Calculated properties

r²SCAN gives V2MnFe [P4/mmm, no. 123] a computed band gap of 0.0 eV.